LDA run on HfZrSe4, nanosheet, +1% uniaxial strain along a shortest lattice vector finished: in-plane transverse strain = -0.199 %
PBEsol run on WSe2, sheet, +1.5% uniaxial strain in its plane, at right angles to a shortest lattice vector finished: in-plane transverse strain = -0.348 %
PBEsol run on SnZnSSe, sheet, +1% uniaxial strain in its plane, at right angles to a shortest lattice vector finished: in-plane transverse strain = -0.281 %
PBE run on WMoSe3Te, nanosheet, +0.75% uniaxial strain in its plane, at right angles to a shortest lattice vector finished: in-plane transverse strain = -0.145 %
PBEsol run on NbWTe4, nanosheet, +0.75% uniaxial strain in its plane, at right angles to a shortest lattice vector finished: in-plane transverse strain = -0.214 %
PBE run on YCI, nanosheet, +2% uniaxial strain along a shortest lattice vector finished: in-plane transverse strain = -0.311 %
r2SCAN run on Hf2TiSe6, sheet, -1% uniaxial strain along a shortest lattice vector finished: in-plane transverse strain = 0.202 %
PBE run on CaCdCl4, nanosheet, -3% uniaxial strain in its plane, at right angles to a shortest lattice vector finished: in-plane transverse strain = 0.882 %
PBE run on AgInI2, nanosheet, -1.6% uniaxial strain along a shortest lattice vector finished: in-plane transverse strain = 0.130 %
PBE run on VReS4, nanosheet, +4.5% uniaxial strain along a shortest lattice vector finished: in-plane transverse strain = -1.147 %
PBE run on PdTa2S3Se3, nanosheet, +4.8% uniaxial strain in its plane, at right angles to a shortest lattice vector finished: in-plane transverse strain = -0.682 %
PBEsol run on MgFeClBr3, sheet, +2% uniaxial strain in its plane, at right angles to a shortest lattice vector finished: in-plane transverse strain = -0.483 %
PBEsol run on CdPb5O6, nanosheet, +0.5% uniaxial strain in its plane, at right angles to a shortest lattice vector finished: in-plane transverse strain = -0.382 %
PBEsol run on TaWS4, nanosheet, +1.5% uniaxial strain in its plane, at right angles to a shortest lattice vector finished: in-plane transverse strain = -0.359 %
PBEsol run on Ta2PdSe6, nanosheet, -0.8% uniaxial strain in its plane, at right angles to a shortest lattice vector finished: in-plane transverse strain = 0.105 %
PBE run on PbSnCl4, nanosheet, +1% uniaxial strain along a shortest lattice vector finished: in-plane transverse strain = -0.270 %
r2SCAN run on W2MoS3Se3, sheet, +1.2% uniaxial strain in its plane, at right angles to a shortest lattice vector finished: in-plane transverse strain = -0.252 %
PBEsol run on Sn3GeS8, nanosheet, +1% uniaxial strain along a shortest lattice vector finished: in-plane transverse strain = -0.249 %
PBE run on BiSb5Te9, nanosheet, -1% uniaxial strain in its plane, at right angles to a shortest lattice vector finished: in-plane transverse strain = 0.237 %
PBEsol run on HfZrO3Te, nanosheet, +1% uniaxial strain along a shortest lattice vector finished: in-plane transverse strain = -0.145 %
PBE run on TaMoSe4, sheet, +1.5% uniaxial strain in its plane, at right angles to a shortest lattice vector finished: in-plane transverse strain = -0.347 %
PBE run on Bi2Br3I3, nanosheet, +1.2% uniaxial strain in its plane, at right angles to a shortest lattice vector finished: in-plane transverse strain = -0.503 %
PBEsol run on PbO, nanosheet, +2% uniaxial strain along a shortest lattice vector finished: in-plane transverse strain = -1.704 %
PBEsol run on HfVS4, sheet, +0.8% uniaxial strain in its plane, at right angles to a shortest lattice vector finished: in-plane transverse strain = -0.118 %
PBEsol run on MnI2, nanosheet, -1% uniaxial strain along a shortest lattice vector finished: in-plane transverse strain = 0.288 %
PBEsol run on Cr3CoS4Br4, sheet, +1.2% uniaxial strain along a shortest lattice vector finished: in-plane transverse strain = -0.133 %
PBEsol run on HfZr2S6, nanosheet, +1.5% uniaxial strain in its plane, at right angles to a shortest lattice vector finished: in-plane transverse strain = -0.260 %
PBEsol run on Bi5SbSeTe8, nanosheet, +1.5% uniaxial strain along a shortest lattice vector finished: in-plane transverse strain = -0.388 %
PBE run on SnGeSb4Te8, nanosheet, -1.6% uniaxial strain in its plane, at right angles to a shortest lattice vector finished: in-plane transverse strain = 0.428 %
PBEsol run on MoReS2Se2, nanosheet, +1.5% uniaxial strain in its plane, at right angles to a shortest lattice vector finished: in-plane transverse strain = -0.250 %
PBEsol run on W3S4Se2, nanosheet, -3% uniaxial strain along a shortest lattice vector finished: in-plane transverse strain = 0.553 %
PBE run on Hf3S4Se2, nanosheet, -0.5% uniaxial strain in its plane, at right angles to a shortest lattice vector finished: in-plane transverse strain = 0.096 %